Computed values

1. monoclinic zirconium(IV) oxide, oxygen-oxygen pair (O_i–O_i), charge +1, at a 3-fold site of O, C1 symmetry, local vibrational mode: the highest of 2, mainly a stretch of O-O: r2SCAN (remark: its lab check passed, but had no case like this) mode frequency (harmonic) 946 cm^-1, harmonic frequency with ¹⁸O replacing ¹⁶O at both O sites of the defect 922 cm^-1, harmonic vibrational frequency with one ¹⁶O atom 1.39 Å from the defect's O replaced by ¹⁸O 916 cm^-1
2. cubic aluminium (#225), random substitution of aluminum by ruthenium, 2.9 defects per 100 lattice sites: r2SCAN on PBEsol geometries approximate Al share of the projected DOS at the Fermi level 78 %, approximate Ru share of the projected DOS at the Fermi level 22 %
3. otherwise H-terminated Si0.75Ge0.25(001)-(2×1), band of the antisymmetric Si-H stretch of SiH3 bonded to Si (4 modes per cell) at the reacting site after the step Si2H6(g) → SiH3* + SiH3* (at the two atoms of one dimer (bare Si and bare Si)), cell area 2.4 nm²: rev-vdW-DF2 (remark: the product may have lower forms) harmonic band position averaged over modes with intensities as weights 2139 cm^-1
4. reaction H2* → 2 H* on Ni-terminated δ-Ni2Si(100) (axes b < a < c) precovered with 13.4 Si per nm², surface cell area 1.05 nm²: optB88-vdW//rev-vdW-DF2 (remark: not checked against measurements; the surface itself rearranges) ΔE_rxn (species adsorbed separately) -1.16 eV